DFT results

According to ωB97M-V/SMD//B3LYP-D4, the first transition state in the aqueous cleavage of the Si-C bond of Si(OSiH3)2(OH)-CH3 (a cluster model of a low-k organosilicate) by water (helped by ethylenediamine) (3 further explicit waters, etchant at 1 mol/L, associative path; at this point: Si-O forms and H transfer) has a bond order (Wiberg) of the Si–C linkage to the departing fragment of 0.80, a partial charge on the central Si from IAO population analysis of 1.76 e, an intrinsic atomic orbital (IAO) charge of the departing carbon of -0.91 e and a Si-O Wiberg bond order (forming bond) of 0.25.
At the ωB97M-V/SMD//B3LYP-D4 level, the first intermediate in the aqueous cleavage of the Si-C bond of SiF3-CH2NH2 (a cluster model of a low-k film, as made or after a plasma) by F⁻ (3 further explicit waters, etchant at 1 mol/L, associative path; at this point: adduct) shows a bond order (Wiberg) of the Si–C linkage to the departing fragment of 0.71, a partial charge on the central Si from IAO population analysis of 1.92 e, an intrinsic atomic orbital (IAO) charge of the departing carbon of -0.60 e and a Wiberg bond order of the new Si–O bond of 0.70.
At the ωB97M-V/SMD//B3LYP-D4 level, the intermediate in the aqueous cleavage of the Si-C bond of Si(OH)3-C6H5 (a cluster model of a low-k film, as made or after a plasma) by F⁻ (3 further explicit waters, etchant at 1 mol/L, associative path; at this point: adduct) shows a bond order (Wiberg) of the Si–C linkage to the departing fragment of 0.69, a partial charge on the central Si from IAO population analysis of 1.81 e, an intrinsic atomic orbital (IAO) charge of the departing carbon of -0.42 e and a Wiberg bond order of the new Si–F bond of 0.44.